DFT results

[DFT (LDA)] TaP (space group Fm-3m): volume = 15.5 Å³ per atom